DFT results

Compound; Case; Method; Remark; Result
4H-SiC(11-20) with all other sites capped by H; reaction H(g) + NH2* → NH* + H2(g) (abstraction by a radical) at a surface Si atom, a neighbouring C bears H, 1.07 nm² cell; r2SCAN+rVV10; -; "ΔE_ZPE of the intrinsic activation barrier (adsorbed state → TS) -0.08 eV; ZPE correction to the transition state energy, referenced to the separated reactants -0.03 eV; change in the pre-reaction adsorption energy on including ZPE 0.04 eV; ΔE_ZPE of the overall reaction, from separated reactants to separated products -0.09 eV"
(111) surface of silicon with one F atop every top-layer Si atom; etch step (*Si)3SiF + CF3(g) → (*Si)2SiF(CF3) + *Si• (CF3• breaking the Si-Si back bond), 1.15 nm² cell; r2SCAN+rVV10; -; "change in zero-point energy from the adsorbed state to the transition state -0.01 eV; ZPE correction to the transition-state energy (vs. separated reactants) 0.01 eV; ZPE contribution to the adsorption energy of the unreacted adsorbed state 0.02 eV"
amorphous Si3N4 with NH2 and NH surface densities of 4.3 and 4.3 nm⁻²; etch step (*N)3Si(NH2) + HF(g) → (*N)3SiF + NH3(g) (HF replacing NH2), at the Si that starts bonded to N at 1.72, N at 1.75, N at 1.77 and N at 1.77 Å, whose 1.72 Å bond breaks, 1.16 nm² cell; r2SCAN+rVV10; "one patch of a glass that a learned potential made; one site of one small amorphous model; the surface is metastable, as it has a lower form"; "vibrational zero-point correction to ΔE‡ with respect to the pre-reaction adsorption complex 0.05 eV; zero-point energy correction to the TS energy with respect to the isolated reactants 0.15 eV; ZPE(adsorbed reactant state) − ZPE(separated reactants) 0.09 eV"
Ge(110):H (1 H per top Ge); etch step (*Ge)(*GeH)2GeH + NH3(g) → (*Ge)(*GeH)GeH(NH2) + *GeH2 (NH3 breaking the Ge-Ge chain bond), 1.36 nm² cell; r2SCAN+rVV10; -; "vibrational zero-point correction to ΔE‡ with respect to the pre-reaction adsorption complex -0.10 eV; zero-point energy correction to the TS energy with respect to the isolated reactants -0.07 eV; ZPE(adsorbed reactant state) − ZPE(separated reactants) 0.04 eV; ZPE(product) − ZPE(separated reactants) -0.01 eV"
H-terminated Si(001)-(2×1); "reaction Si3H8(g) + H* → Si2H5* + SiH4(g) (exchange with a surface group; the molecule's Si atom gives one of its own H atoms to the leaving group, and takes the surface's) at a surface Ge atom next to Ge, 2.36 nm² cell"; r2SCAN+rVV10; -; "ΔE_ZPE of the intrinsic activation barrier (adsorbed state → TS) -0.04 eV; ZPE correction to the transition state energy, referenced to the separated reactants -0.01 eV; change in the pre-reaction adsorption energy on including ZPE 0.04 eV; ΔE_ZPE of the overall reaction, from separated reactants to separated products 0.00 eV"
amorphous SiO2 slab terminated with OH at an areal density of 4.1 nm⁻²; "etch step (*O)2SiF2 + CH3F(g) → (*O)SiF3 + *OCH3 (CH3F breaking the Si-O back bond; once the site has reacted with 1 HF), at the Si that starts bonded to F at 1.57, F at 1.58, O at 1.60 and O at 1.61 Å, whose 1.61 Å bond breaks, 1.45 nm² cell"; r2SCAN+rVV10; "one patch of a glass that a learned potential made; one site of one small amorphous model; the surface is metastable, as it has a lower form"; "vibrational zero-point correction to ΔE‡ with respect to the pre-reaction adsorption complex -0.05 eV; zero-point energy correction to the TS energy with respect to the isolated reactants -0.01 eV; ZPE(adsorbed reactant state) − ZPE(separated reactants) 0.04 eV; ZPE(product) − ZPE(separated reactants) 0.05 eV"
AlN (10-10) facet with one Al–NH2 bond per top Al and one N–H bond per top N; reaction NH2* + H2S → SH* + NH3 (surface group's replacement), 0.93 nm² cell; r2SCAN+rVV10; -; "zero-point correction to the activation barrier (from an intermediate) 0.03 eV; ZPE correction to the TS energy (relative to separated reactants) 0.16 eV; vibrational zero-point contribution to the adsorption energy ΔE_ads in the pre-reaction complex 0.05 eV; zero-point contribution to the reaction energy, with reactants and products each at infinite separation 0.07 eV"
clean Ge(001)-2×1; "reaction BH3(g) → BH2* + H* (dissociative adsorption; BH2 goes to the B atom and H to the Ge atom) at the two atoms of one dimer (bare Ge and bare B), 2.56 nm² cell"; r2SCAN+rVV10; the saddle covers only a later part of the step; "ΔE_ZPE of the intrinsic activation barrier (adsorbed state → TS) -0.08 eV; ZPE correction to the transition state energy, referenced to the separated reactants 0.05 eV"
otherwise clean (110)-oriented In0.5Ga0.5P surface; reaction CH3* + H* → CH4(g) (recombinative desorption) at two bonded surface atoms (Ga-CH3 and P-H), 1.36 nm² cell; r2SCAN+rVV10; one random arrangement of the alloy; "ΔE_ZPE of activation -0.09 eV; zero-point vibrational energy (ZPVE) correction to the reaction energy for forming the separated products 0.02 eV"
Cl-covered W(110) (0.9 Cl atoms per nm² on the terrace); etch step *WO2Cl + *Cl → WO2Cl2(g) (the W is an adatom, and takes Cl from the terrace), 1.13 nm² cell; r2SCAN+rVV10; -; "zero-point correction to the activation barrier (from an intermediate) -0.02 eV; zero-point energy correction to the reaction energy, products separated -0.02 eV"
bare Au(111); etch step HBr(g) → Br (on 3 Au) + H (on 1 Au) (HBr breaking its H-Br bond), 1.16 nm² cell; r2SCAN+rVV10; -; "change in zero-point energy from the adsorbed state to the transition state -0.03 eV; ZPE correction to the transition-state energy (vs. separated reactants) -0.03 eV; ZPE contribution to the adsorption energy of the unreacted adsorbed state 0 eV; ZPE(product) − ZPE(separated reactants) 0.01 eV"